cubic boron monoarsenide, H interstitial complexed with Si incorporated on the As sublattice, charge 0, Cs symmetry, local vibrational mode: the 9th highest of 9, in a phonon gap by r2SCAN (remark: its lab check passed, but had no case like this) => harmonic vibrational frequency shift on substituting ³⁰Si for the defect's ²⁸Si -5.2 cm-1
amorphous In-Ga-Zn oxide (In:Ga:Zn = 2:1:3), O atom (bonded to 2 In and 2 Zn; 2.94 Å from the defect) at an O vacancy with one H 2.2 Å away (charge -1; as H on metal; the missing O was bonded to 1 Ga and 2 Zn; the metals nearest to the vacant site are In at 1.6 Å, In at 1.8 Å, Ga at 2.5 Å, Zn at 2.6 Å and Zn at 3.2 Å) by LAK on r2SCAN geometries (remark: such values missed their lab check; a learned potential made the glass; the structure isn't a minimum in HSE06; metals trap two of the electrons, and in HSE06 such forms are almost never as stable as charge +1; includes a lasting rearrangement of the glass) => ¹⁷O quadrupolar coupling constant C_Q 1.90 MHz
α-quartz SiO2 (P3221), Sn on Si's site next to interstitial Cu, charge +2, spin 1/2, about C1 symmetry, nucleus: Sn with 4 O at 1.86 to 2.00 Å, part of the defect, 2.98 Å from the atom with the most spin by HSE06 (remark: the isotropic part lacks core polarization) => principal ¹¹⁹Sn hyperfine coupling constant of smallest magnitude 30.8 MHz, intermediate-magnitude principal value of the ¹¹⁹Sn hyperfine tensor 35.8 MHz, principal ¹¹⁹Sn hyperfine coupling constant of largest magnitude 36.9 MHz
Ga substituting for one N atom 2.4 Å below the N-terminated (101̄1) surface of TaN in the ε phase by rev-vdW-DF2 => Ga height above the topmost atoms of the clean surface -2.10 angstrom, Δr(Ga) relative to the lattice site 0.36 angstrom, closest gallium–nitrogen contact distance 2.32 angstrom, closest gallium–tantalum contact distance 2.34 angstrom, Bader charge on Ga -0.49 e, maximum host-atom displacement Δr_max 0.56 angstrom
amorphous oxide of Ga and Zn in the atomic ratio 1:1, O atom (bonded to 1 Ga and 3 Zn; 2.68 Å from the defect) at an O vacancy holding one H (charge +1; as H on metal; the missing O was bonded to 2 Ga and 1 Zn; nearest metals Ga at 1.6 Å, Ga at 2.0 Å, Zn at 2.5 Å, Zn at 3.1 Å and Zn at 3.3 Å) by HSE06 on r2SCAN geometries (remark: such values missed their lab check; a learned potential made the glass; the sign means little, as η is near 1) => ¹⁷O quadrupolar coupling constant C_Q 2.58 MHz
ZrSi₂ (zirconium disilicide) (Cmcm), Be dissolved, Δμ_i ≤ 0 and vacancy E_f ≥ 0 as the only bounds on the rich limits, no limits from other compounds by optB86b-vdW on r2SCAN geometries (remark: the same calculation in r2SCAN missed its lab check) => equilibrium activation energy Q for diffusion via Si vacancies in the Zr-rich limit, measured from its lowest-energy site 1.51 eV, Si-rich equilibrium activation enthalpy of diffusion via V_Si, with its most stable site as the zero of energy 2.51 eV
bare Cu(100), O atom (in OH; bonded to H, and to 4 Cu of the surface; one of 2 alike) of reacted H2O2 (split into 2 × OH (on Cu)), coverage 0.99 per nm² by r2SCAN on r2SCAN+rVV10 geometries (remark: other products may be lower) => ground-state Bader charge of O -1.26 e, Q_Bader of O (final state, incl. core-hole charge) -0.88 e, ΔN_Bader of the adsorbate (core-hole state minus ground state, overestimates charge transfer) 0.48
GaN (gallium mononitride), P incorporated on the N sublattice complexed with P incorporated on the N sublattice, charge 0, Cs symmetry, local vibrational mode: the 4th highest of 4, in a phonon gap by r2SCAN (remark: its lab check passed, but had no case like this) => harmonic wavenumber 467 cm-1